Simulation summary

Q: What does WC give for In5GaP6 (P3m1) (+2% biaxial strain in (0001), no Poisson relaxation)?
A: The theoretical lowest direct bandgap is 0.243 eV.

Task: estimate the PBEsol result for MgTiTe2 (P6_3/mmc).
Answer: mean atomic volume 23.2 Å³ per atom

Q: What does r2SCAN+D3(BJ) give for TaZr2Se4Te2 (P3m1)?
A: The crystallographic density D_x is 6.413 g cm⁻³, the mean nearest-neighbour distance is 2.737 Å, the unit cell dimension a is 3.687 Å, the cell length c is 20.56 Å and the ⟨d_NN⟩ (Zr site, 6-fold coordination) is 2.708 Å.

Q: What does HSE06 give for RbAsS3 (Immm)?
A: The formation energy is -0.53 eV per atom.

Task: estimate the SevenNet-0 (machine-learned potential) result for Ag2InBr5 (Cmcm) (remark: doubtful: it relaxed to a cell whose proportions differ from the given one's by over 8%).
Answer: mean atomic volume 34.5 Å³ per atom

Task: estimate the vdW-DF3-opt1 result for NbWMn4 (P-3m1) (+2% biaxial strain in the (0001) plane) (remark: doubtful: the average over energy may be far from the value at the Fermi level itself, and can even change the other way).
Answer: electronic DOS in a window of about ±0.4 eV centered on the Fermi energy 1.438 states/eV per atom

Task: estimate the r²SCAN result for B10N8AsP (C222).
Answer: mean atomic volume 7.1 Å³ per atom

Task: estimate the r²SCAN result for Sr2Au3AlGe4 (P-4m2) (under uniaxial strain of +0.8% in the [001] direction).
Answer: mean atomic volume 21.2 Å³ per atom

Task: estimate the r²SCAN result for AgCa2AlTe4 (I-42m).
Answer: mean atomic volume 37.3 Å³ per atom

Task: estimate the PET-OMAD-S (machine-learned potential) result for LuPt7 (Fm-3m).
Answer: lowest zone-center optical phonon frequency (negative if imaginary) 82.74 cm⁻¹

Task: estimate the r²SCAN result for MoCo4Al5 (P4/mmm).
Answer: polycrystalline shear modulus in the Voigt-Reuss-Hill approximation 111.2 GPa, E_Hill 280.4 GPa, elastic constant C11 318.7 GPa, elastic constant C12 132.7 GPa, elastic constant C13 143.9 GPa and elastic constant C33 278.3 GPa

Task: estimate the HSE06 result for SrCu3Al2 (P6/mmm).
Answer: mean atomic volume 17.6 Å³ per atom

Q: What does r2SCAN+D4 give for SiCl4 (I-43m) (under 0.5 GPa pressure)?
A: The theoretical bandgap energy is 6.28 eV.

Task: estimate the HSE06 result for In4SnSe8 (R3m) (under uniaxial strain of -1.5% in the [1-100] direction).
Answer: theoretical lowest direct bandgap 0.501 eV

Task: estimate the PBEsol result for Y2OsPt3Si4 (P-4m2) (+2.4% biaxial strain in (001), no Poisson relaxation).
Answer: electronic DOS in a window of about ±0.2 eV centered on the Fermi energy 0.322 states/eV per atom, E(ε) − E(0) 22.83 meV atom⁻¹ and mean in-plane normal stress in the tension-positive convention 8.650 GPa

Task: estimate the HSE06 result for Ba2Sc2O5 (P4/mmm).
Answer: formation energy -3.28 eV per atom

Q: What does r2SCAN+D3(BJ) give for C4Cl3CoO4Ge (R3)?
A: The mean atomic volume is 19.1 Å³ per atom.

Q: What does r2SCAN+D3(BJ) give for In4TeSe2S (P3m1)?
A: The m_e* is 0.12 m0.

Q: What does r²SCAN give for Ba4Sn2Sb5 (P2/m)?
A: The mean atomic volume is 36.3 Å³ per atom.

Q: What does r²SCAN give for La4Ni4Ge2AsP (Imm2) (+2.4% uniaxial strain along [010])?
A: The unit cell dimension a is 4.083 Å, the b is 17.20 Å, the cell length c is 7.092 Å, the crystallographic density D_x is 6.944 g cm⁻³, the mean nearest-neighbour distance is 2.601 Å and the minimum first-shell distance around P is 2.280 Å.

Task: estimate the LDA result for BaPbSnO4 (Cmc2_1) (remark: doubtful: it includes the strain energy of another functional's geometry).
Answer: formation energy -2.11 eV per atom

Task: estimate the DSH result for InGa5P2As4 (Pm) (biaxial ε_∥ = +2.4%, (001) plane).
Answer: theoretical bandgap energy 1.14 eV

Q: What does PET-OMat-S (machine-learned potential) give for HfCu4Zn (F-43m) (under uniaxial strain of -1.5% in the [110] direction)?
A: The E(ε) − E(0) is 1.603 meV atom⁻¹ and the uniaxial stress (tension positive) is -2.500 GPa.

Task: estimate the r²SCAN result for Pd8Li (I4/mmm) (using the Pd8Cu cell parameters).
Answer: electronic DOS in a window of about ±0.2 eV centered on the Fermi energy 1.215 states/eV per atom, polycrystalline shear modulus in the Voigt-Reuss-Hill approximation 54.34 GPa, E_Hill 146.8 GPa, elastic constant C11 256.3 GPa, elastic constant C12 92.77 GPa and elastic constant C13 141.8 GPa